| compound | symmetry | case | theory | result |
|---|---|---|---|---|
| VHfW2S8 | Pmm2, No. 25 | - | PBE+D3(BJ) | mean atomic volume 18.0 Å^3/atom |
| ZnMg3S3Se | Pmm2, No. 25 | (001)-plane biaxial strain: -3%, cell clamped out of plane | PET-MAD-S 1.6 (machine-learned potential) | total energy per atom referenced to zero strain 17.15 meV/atom; half-trace of the in-plane stress tensor (compression negative) -4.287 GPa |
| In3ScO6 | P-3m1, No. 164 | - | HSEsol | computed E_gap 2.31 eV |
| TaBiPb2O6 | I4/m, No. 87 | - | DFT-PBE | density 9.709 g cm⁻³; mean nearest-neighbour distance 2.169 Å; lattice parameter a 5.961 Å; lattice parameter c 8.668 Å; average distance from the Pb site to its 8 nearest neighbors 2.816 Å |